First-principles data

CaB2O4 (Pbcn)
functional: DFT (r2SCAN)
remark: without LO-TO splitting
top optical phonon: 1604 cm⁻¹

hexagonal RhAgO2 (P63/mmc)
functional: DFT (r2SCAN)
volume: 12.8 Å³ per atom

CsTi2V3O12 (R-3c), temperature: 300, mass of: Ti, mass: 178.5
functional: Boltzmann equation in r2SCAN+U, with Ti's mass set to 178.5
mean lattice thermal conductivity at 300 K by the Boltzmann equation in r2SCAN+U, with one element's mass changed: 1.40 W/(m K)
lattice thermal conductivity in its best direction at 300 K by the Boltzmann equation in r2SCAN+U, with one element's mass changed: 1.48 W/(m K)
lattice thermal conductivity in its worst direction at 300 K by the Boltzmann equation in r2SCAN+U, with one element's mass changed: 1.36 W/(m K)
ratio of the best direction's lattice thermal conductivity to the worst's at 300 K by the Boltzmann equation in r2SCAN+U, with one element's mass changed: 1.09
mean lattice thermal conductivity with one isotope of each element at 300 K by the Boltzmann equation in r2SCAN+U, with one element's mass changed: 1.40 W/(m K)
mean width of the phonons, as a share of their frequency, at 300 K by the Boltzmann equation in r2SCAN+U, with one element's mass changed: 5.49 %

rhombohedral GeSiAs (R-3m)
functional: r2SCAN+D4
bulk modulus: 40 GPa

orthorhombic In2HgTe4 (P212121)
functional: DFT (r2SCAN)
electronic permittivity by r2SCAN: 9.85
measured: In2HgTe4 (defect stannite, I-42m): electronic permittivity = 8.53 (single crystal, along c, 300 K, infrared reflectivity)

triclinic GaBa3N3HF (P-1)
functional: r2SCAN with the gap of HSE06, with independent particles
film's extinction coefficient k at 193 nm: 1.19
film's refractive index n at 193 nm: 2.11

trigonal GaAgP2S6 (P-31c)
functional: HSE06+D3
volume: 19.5 Å³ per atom

orthorhombic SnRh3Fe2 (Cmmm)
functional: DFT (r2SCAN)
density: 10.35 g/cm³
energy above competing phases: 65 meV/atom
cohesive energy: 5.09 eV/atom
states at Fermi level: 0.48 per eV per atom